Pb₄CdSTe₄ (R3̄m, rhombohedral) (+3% uniaxial strain along [1-100]) was studied in r2SCAN meta-GGA, where its E_strained − E_unstrained equals 3.488 meV atom⁻¹ and its uniaxial stress (tension positive) equals 1.104 GPa.